Formula; Symmetry; System; Method; Remark; Result
CuAsSe; #62; -; HSE06; doubtful: it includes the strain energy of another functional's geometry; formation energy per atom -0.2 eV/atom
Hf2NiCu3AlGa; #156; 1/1 SL; r2SCAN; -; formation energy per atom -0.4 eV/atom
NbVC2; #123; 1/1 SL; HSE06; -; formation energy per atom -0.5 eV/atom
NaCuMnTeSe; P3m1; 1 + 1 superlattice; HSE06; -; net magnetization 1.0 μB per atom
BaAgS2; Cmcm; -; r2SCAN; -; "mass density 4.839 g/cm³; mean distance to the closest neighbouring atom 2.695 Å; lattice constant a 6.884 Å; b 10.93 Å; lattice parameter c 5.644 Å; mean Ag–neighbor distance (4 nearest neighbors) 2.529 Å"
Hg2SnGeP4; #82; -; PBEsol; -; formation energy per atom 0.0 eV/atom
NdPt2Si2; #139; -; LDA; -; "density of states within about 0.4 eV of the Fermi energy 2.241 states/eV per atom; spin polarization near the Fermi level 70.19 %; maximum spin magnetic moment on a single atom 3.183 μB"
MgSnPAs; Cc; -; HSE06; -; hole effective mass (harmonic mean over directions) 0.259 m₀
SrCaCo4Ga4; #22; 1/1 SL; r2SCAN; -; cell volume per atom 18 Å3/atom
BaAlSnH; P3m1; -; r2SCAN; -; hole effective mass (harmonic mean over directions) 0.225 m₀
SrCaVO3; #13; 2/2 SL; r2SCAN; not the ground state; maximum spin magnetic moment on a single atom 2.368 μB
Ti2Ru3Sb2; #160; -; BLYP; -; hole effective mass (harmonic mean over directions) 0.759 m₀
AlCo2; Fd-3m; -; HSE06; doubtful: it includes the strain energy of another functional's geometry; formation energy per atom -0.2 eV/atom
ZrRhPdAg; #47; -; PET-OMAD-S (machine-learned potential); -; formation energy per atom -0.6 eV/atom
ZnGa2S4; #111; -; HSE06; doubtful; hole effective mass (harmonic mean over directions) 0.550 m₀
VCrW6; #59; 2/2 SL; SevenNet-0 (machine-learned potential); -; "Voigt–Reuss–Hill shear modulus 37.54 GPa; Hill-averaged Young's modulus 108.0 GPa; νH 0.438; isotropic aggregate VP 4.577 km/s; transverse wave speed cT in a polycrystalline solid 1.520 km/s; θD from the mean sound velocity 206.9 K"
Ba8PbGeP2; P4/mmm; 2 + 2 superlattice; PBEsol; -; formation energy per atom -0.7 eV/atom
In2AlGaSe6; #160; 1/1 SL; SevenNet-l3i5+D3(BJ) (machine-learned potential); -; cell volume per atom 25 Å3/atom
ScInTe2; #187; 4/4 SL; optPBE-vdW; -; formation energy per atom -0.8 eV/atom
NiPtAuZn; #123; 1/1 SL; WC; -; theoretical E_gap 0.0 eV
FeAuGa2; #51; -; PBEsol; -; formation energy per atom -0.1 eV/atom
SiGeS4; #7; 2/2 SL; PBEsol; -; "ε∞ (isotropic average) 5.821; n∞ (orientational average) 2.413"
V3Mo3RhGa; #148; 2/2 SL; PET-OMat-S (machine-learned potential); -; "Voigt–Reuss–Hill shear modulus 84.78 GPa; Hill-averaged Young's modulus 223.3 GPa; νH 0.317; isotropic aggregate VP 6.004 km/s; transverse wave speed cT in a polycrystalline solid 3.109 km/s; θD from the mean sound velocity 424.8 K"
CaCuAuSn2; P2/m; 1 + 1 superlattice; r2SCAN; -; "mass density 7.811 g/cm³; mean distance to the closest neighbouring atom 2.749 Å; lattice constant a 4.983 Å; b 4.366 Å; lattice parameter c 10.61 Å; lattice angle β of the conventional cell 97.73 degrees"